{"formula": "(001) tetragonal Au2Y surface", "sg": "#139", "case": "Au-terminated, with Y beneath", "xc": "r2SCAN", "work function φ [eV]": 4.7}